Simulation summary

We ran HSE06 hybrid DFT on O$_{F}$ (site 2 of 6) in a sheet of Bi$_{2}$F$_{12}$Zn (x_O = 2.78%) and found that its ionization potential (IP) is 11.43 eV.
When Ga$_{Sn}$ in AgSn$_{2}$ in I4/mmm (1/18 substitution) is calculated with DFT (PBEsol) (remark: doubtful: it relaxed to a cell whose proportions differ from the given one's by over 8%), the substitutional energy is 0.21 eV.
We ran r2SCAN meta-GGA on neutral Va$_{S}$ in CSSc$_{2}$ in R$\bar{3}$m (28-atom host supercell, chemical potentials taken from the elemental phases) and found that its defect formation enthalpy ΔH$_{f}$ is 4.37 eV.
We ran HISS on Al$_{5}$GaNi$_{4}$Pt$_{2}$ in I4mm (close dopant pair) and found that its density of electronic states g(E) within roughly 0.4 eV on either side of the Fermi level is 0.283 states/eV per atom.